First-principles data

With r2SCAN, we obtain for Ba3VRh2O9 in P63/mmc, No. 194 a theoretical gap between filled and empty bands at the mesh's k-points, which can be wider than the band gap (0 if under 0.1 eV) of 0.00 eV.

With PBE+U, we obtain for Ca5V3O12 in P-1, No. 2 a theoretical gap between filled and empty bands at the mesh's k-points, which can be wider than the band gap (0 if under 0.1 eV) of 1.11 eV.

Calculations on YGeVO5 in P-1 with r2SCAN yield a theoretical gap between filled and empty bands at the mesh's k-points, which can be wider than the band gap (0 if under 0.1 eV) of 0.44 eV.

Calculations on EuTiB3 in P21/m, No. 11 with PBE+U yield a theoretical gap between filled and empty bands at the mesh's k-points, which can be wider than the band gap (0 if under 0.1 eV) of 0.00 eV.